Sc3Ga2N5 (C2/m) was studied in PBE, where its D_calc equals 5.246 g cm⁻³, its average nearest-neighbor distance equals 2.174 Å, its length of lattice vector a equals 10.41 Å, its lattice parameter b equals 3.142 Å, its c lattice constant equals 7.630 Å and its lattice parameter β (conventional cell) equals 119.1 degrees.

Within PBE, Ni5Pd3 (I4/mmm) (+1% biaxial strain in the (001) plane) is found to have a length of lattice vector a of 5.351 Å, a c lattice constant of 7.167 Å, a D_calc of 9.916 g cm⁻³, an average nearest-neighbor distance of 2.606 Å, a shortest Pd–X distance (X in the first shell) of 2.606 Å and a longest Pd–neighbour distance in the first coordination sphere of 2.676 Å.